Simulation summary

Task: estimate the r2SCAN+rVV10 result for ordered GeSe0.25Te0.75 (space group #26) (+3% biaxial strain in the (001) plane).
Answer: longest Se–X distance (X = first-shell neighbor) 2.677 Å and strain perpendicular to the (001) plane 0.174 %

Task: estimate the rev-vdW-DF2 result for S (sulphur) (space group #14) (+2% biaxial strain in the (010) plane, other dimensions held) (remark: doubtful).
Answer: m_h* (harmonic average over directions) 1.622 m_0

Q: What does DFT (PBEsol) give for InAl7As7Bi (space group #8)?
A: The volume is 24.5 Å³/atom.

Q: What does r2SCAN meta-GGA give for Cs2AuH5 (space group #107) (-1% biaxial strain in the (001) plane)?
A: The electron effective mass m* is 0.75 m_0.